Simulation summary

## (101)-oriented alpha-cristobalite SiO2 with a silanol number of 4.9 OH/nm2 (all single silanols), reaction O-SiH2I* + H → O-SiHI* + H2 (hydrogen abstraction by a radical; following O-H* + SiH2I2 → O-SiH2I* + HI; the grafted Si is bonded to one O of the surface), slab area 1.63 nm² per cell
RPBE//r2SCAN+rVV10 results
remark: not checked against measurements; no saddle was found
overall Ea (max. rise from any state to a later state, incl. desorption): 0.00 eV

## hydroxylated m-ZrO2 (-111) surface, bridging OH density 4.5 nm⁻², etch step *Zr + *OH + HF(g) + HF(g) → *Zr-F + HF(g) + H2O(g) (HF turning OH into H2O, with a second HF as the proton's relay), 1.33 nm^2 surface supercell
RPBE//r2SCAN+rVV10 results
remark: not checked against measurements; no saddle was found; the barrier from the intact adsorbed state is unknown
overall activation barrier including product desorption (maximum energy increase from any state to a subsequent one): 1.05 eV